Task: estimate the r²SCAN-L result for Ga$_{3}$NAsSb in Cm.
Answer: density of states within about 0.4 eV of the Fermi level 0.105 states/eV per atom

Task: estimate the r²SCAN-L result for Fe6GaAl in P4/mmm.
Answer: density of states within about 0.4 eV of the Fermi level 0.523 states/eV per atom, spin polarisation near the Fermi level -41.98 % and largest spin moment on one atom 2.432 μB

Q: What does PET-OMat-S (machine-learned potential) give for RhCo4Al5 in P4/mmm?
A: The lowest optical phonon at the zone centre (negative if imaginary) is 94.47 cm⁻¹.

Task: estimate the DFT-HSE06 result for substitutional Mg on the Be site in BeCdSe$_{2}$ in I$\bar{4}$2d (1 in 8).
Answer: calculated widest gap near the Fermi level 2.716 eV and calculated gap between filled and empty levels 2.716 eV

Task: estimate the mBEEF result for a (010)-cut slab of TaRu (about 10 Å thick, with Ni for the outermost Ru).
Answer: density of states within about 0.2 eV of the Fermi level 1.248 states/eV per atom

Q: What does DFT-PBEsol give for a neutral Al monovacancy (site 5 of 5) in La$_{2}$AgAl$_{7}$ in P$\bar{4}$m2 (30-atom cell, from the pure elements)?
A: The formation energy is 0.65 eV.

Task: estimate the r²SCAN+rVV10 result for substitutional Cd on the Sb site (site 1 of 2) in hexagonal GeSb$_{4}$Te$_{7}$ (1 in 16).
Answer: calculated widest gap near the Fermi level 0.451 eV and calculated gap between filled and empty levels 0.000 eV
Experiment gives GeSb4Te7 (amorphous) an optical gap of 0.5 eV (film, optical transmission).

Q: What does DFT-HSE06 give for a Mn$_{3}$Sn(10$\bar{1}$0) slab in P6$_{3}$/mmc (9.3 Å film)?
A: The density of states within about 0.2 eV of the Fermi level is 0.449 states/eV per atom, the spin polarisation near the Fermi level is -29.63 % and the largest spin moment on one atom is 3.860 μB.

Q: What does DFT-PBEsol give for a neutral Rb vacancy in RbPt2Se3 in R-3m (24-atom cell, from the pure elements)?
A: The formation energy is 2.83 eV.

Q: What does DFT-PBEsol give for Ag2CuSnTe4 in I-42m?
A: The lowest optical phonon at the zone centre (negative if imaginary) is 43.30 cm⁻¹.

Task: estimate the MS-PBEl result for a neutral Cl antisite on the S site in K$_{2}$SCl$_{6}$ in Fm$\bar{3}$m (36-atom cell, from the pure elements) (remark: doubtful: it includes the strain energy of another functional's geometry).
Answer: formation energy 3.24 eV

Task: estimate the DFT-HSE06 result for a neutral N interstitial in Zr6TiC7 in R-3m (42-atom cell).
Answer: density of states within about 0.4 eV of the Fermi level 0.152 states/eV per atom